{"compound": "CTi2", "space_group": "#164", "system": "in the CV2 lattice", "method": "MS0", "density of states within about 0.2 eV of the Fermi level [states/eV per atom]": 0.534, "mean Fermi velocity [10⁵ m/s]": 3.262}
{"compound": "MgY2Cu2", "space_group": "#127", "method": "DFT (PBEsol)", "density of states within about 0.2 eV of the Fermi level [states/eV per atom]": 1.019}
{"compound": "Nb4Ta3Mo2", "space_group": "#164", "system": "in the Nb4W3Mo2 lattice", "method": "DFT (PBEsol)", "remark": "doubtful", "density of states within about 0.2 eV of the Fermi level [states/eV per atom]": 0.950}
{"compound": "Sc2PtCu2", "space_group": "I4/mmm", "method": "r²SCAN+SOC", "density of states within about 0.2 eV of the Fermi level [states/eV per atom]": 0.358}
{"compound": "L12 TaCo3", "space_group": "#221", "system": "uniaxial strain ε = -3% along [111]", "method": "vdW-DF2", "density of states within about 0.2 eV of the Fermi level [states/eV per atom]": 0.903, "mean Fermi velocity [10⁵ m/s]": 2.700}
{"compound": "SnHfMoSe6", "space_group": "#156", "method": "r²SCAN+rVV10", "density of states within about 0.2 eV of the Fermi level [states/eV per atom]": 0.204}
{"compound": "Y3FeIn5", "space_group": "#189", "method": "r2SCAN meta-GGA", "remark": "not the ground state", "density of states within about 0.2 eV of the Fermi level [states/eV per atom]": 0.664, "spin polarisation near the Fermi level [%]": -47.83, "largest spin moment on one atom [μB]": 2.710, "orbital moment of the most magnetic element [μB]": 0.198}
{"compound": "Fe7Pd", "space_group": "#139", "system": "in the Fe7Ni lattice", "method": "DFT-LDA", "density of states within about 0.2 eV of the Fermi level [states/eV per atom]": 1.325, "spin polarisation near the Fermi level [%]": -6.16, "largest spin moment on one atom [μB]": 2.139, "magnetocrystalline anisotropy (positive for an easy axis) [meV/atom]": 0.011, "magnetocrystalline anisotropy per volume (positive for an easy axis) [MJ/m³]": 0.170, "orbital moment of the most magnetic element [μB]": 0.033}
{"compound": "InAl2B2BiSb4", "space_group": "Imm2", "method": "r2SCAN meta-GGA", "density of states within about 0.2 eV of the Fermi level [states/eV per atom]": 0.067}
{"compound": "MgSnBi2", "space_group": "Pmmn", "method": "optB88-vdW", "density of states within about 0.2 eV of the Fermi level [states/eV per atom]": 0.377}
{"compound": "Ti3Ni4", "space_group": "#139", "method": "r2SCAN meta-GGA", "density of states within about 0.2 eV of the Fermi level [states/eV per atom]": 0.996}
{"compound": "YAgSi", "space_group": "P63/mmc", "method": "r2SCAN meta-GGA", "density of states within about 0.2 eV of the Fermi level [states/eV per atom]": 0.319, "shear modulus (Hill average) [GPa]": 52.27, "Young's modulus (Hill average) [GPa]": 131.9, "elastic constant C11 [GPa]": 192.1, "elastic constant C12 [GPa]": 72.91, "elastic constant C13 [GPa]": 56.00}
{"compound": "Ni5Si", "space_group": "P-62m", "system": "+2.25% uniaxial strain along [11-20], other dimensions held", "method": "r2SCAN meta-GGA", "density of states within about 0.2 eV of the Fermi level [states/eV per atom]": 1.247, "energy relative to the unstrained cell [meV/atom]": 5.208, "uniaxial stress, positive in tension [GPa]": 7.177}
{"compound": "Y4CuAuZn2", "space_group": "#25", "method": "r2SCAN meta-GGA", "density of states within about 0.2 eV of the Fermi level [states/eV per atom]": 0.633}
{"compound": "CeRuCr", "space_group": "Imma", "method": "DFT (PBEsol)", "remark": "not the ground state; doubtful", "density of states within about 0.2 eV of the Fermi level [states/eV per atom]": 1.426}
{"compound": "Ru2CoAl4", "space_group": "R-3m", "method": "optB86b-vdW", "density of states within about 0.2 eV of the Fermi level [states/eV per atom]": 0.519}